Calculated properties

r2SCAN meta-GGA predicts that Mn4FeGa3 [P-31m] has a crystallographic density D_x of 7.11 g/cm3, a formation energy ΔE_cp relative to the most competing phases of 17 meV atom⁻¹, a cohesive energy of the solid of 3.44 eV per atom and a density of states at the Fermi level of 0.58 per eV per atom. r2SCAN meta-GGA gives orthorhombic TaHfN3 [No. 62] a crystallographic density D_x of 12.62 g/cm3, a formation energy ΔE_cp relative to the most competing phases of 68 meV atom⁻¹ and a cohesive energy of the solid of 7.22 eV per atom. r2SCAN meta-GGA gives cubic MgSc3N [No. 221] a crystallographic density D_x of 3.13 g/cm3, a formation energy ΔE_cp relative to the most competing phases of -4 meV atom⁻¹, a cohesive energy of the solid of 4.62 eV per atom and a density of states at the Fermi level of 0.77 per eV per atom. r2SCAN meta-GGA gives orthorhombic NiY4Ge8 [No. 25] a crystallographic density D_x of 6.28 g/cm3, a formation energy ΔE_cp relative to the most competing phases of 16 meV atom⁻¹, a cohesive energy of the solid of 4.71 eV per atom and a density of states at the Fermi level of 0.31 per eV per atom.